DFT results

Task: estimate the r²SCAN ΔSCF on r²SCAN+rVV10 geometries result for a C atom (in a molecule with no bond to the surface; bonded to 3 H and O; one of 3 alike) of intact adsorbed B(OMe)3 on silanol-terminated SiO2 (α-cristobalite, (101) face) with 4.9 single ≡Si–OH sites per nm² (0.61 nm⁻² coverage) (remark: not checked against measurements).
Answer: core-level C 1s binding-energy shift (relative to C bonded to 3 H and O in gaseous B(OMe)3) 0.20 eV, initial-state part of the C 1s shift (relative to C bonded to 3 H and O in gaseous B(OMe)3) 0.99 eV and final-state (screening) part of the C 1s shift (relative to C bonded to 3 H and O in gaseous B(OMe)3) -0.79 eV